Q: What does MS1 give for Ba2InO3Br (space group P4/nmm, tetragonal)?
A: The volume per atom is 20.7 Å³ per atom.